With r²SCAN+rVV10, we obtain for the lanthanum lead telluride La2PbTe in No. 123 a formation energy of -1.38 eV atom⁻¹.
With r²SCAN, we obtain for K2TiH2F8 in No. 14 a formation energy of -2.96 eV atom⁻¹.
Calculations on LiFe2F6 in P42/mnm with r²SCAN+U yield a formation energy of -2.72 eV atom⁻¹.
Calculations on intermetallic CaCo2In3 in No. 63 with r²SCAN yield a formation energy of -0.09 eV atom⁻¹.
With r²SCAN+rVV10, we obtain for Cs4I3Cl in Cmmm a formation energy of -1.88 eV atom⁻¹.
Calculations on intermetallic Y2Pd3Zn in No. 194 with r²SCAN yield a formation energy of -0.80 eV atom⁻¹.
Calculations on calcium carbonate-IIIb with r²SCAN yield a formation energy of -2.43 eV atom⁻¹. As measured, CaCO3 (trigonal, R-3c) has a formation enthalpy of -1207 kJ/mol.
Calculations on intermetallic YHg3 in No. 194 with r²SCAN yield a formation energy of -0.42 eV atom⁻¹.
Calculations on the sodium scandium bismuth oxide Na2Sc2Bi2O in No. 139 with r²SCAN yield a formation energy of -1.41 eV atom⁻¹.
With r²SCAN, we obtain for the strontium manganese tantalum nitride SrMnTa2N4 in No. 63 a formation energy of -1.07 eV atom⁻¹.
With r²SCAN, we obtain for the hafnium aluminum boride Hf3AlB8 in No. 191 a formation energy of -0.77 eV atom⁻¹.
Calculations on intermetallic Mg3W2Al18 in No. 227 with r²SCAN yield a formation energy of -0.11 eV atom⁻¹.
Calculations on intermetallic BaCuZn in No. 187 with r²SCAN yield a formation energy of -0.09 eV atom⁻¹.
Calculations on the hafnium rhodium phosphide HfRhP in No. 11 with r²SCAN yield a formation energy of -1.30 eV atom⁻¹.
With r²SCAN, we obtain for the gadolinium uranium nitride Gd4UN5 in No. 87 a formation energy of -1.76 eV atom⁻¹.
Calculations on Y5ZnGa2 in I4/mcm with r²SCAN yield a formation energy of -0.48 eV atom⁻¹.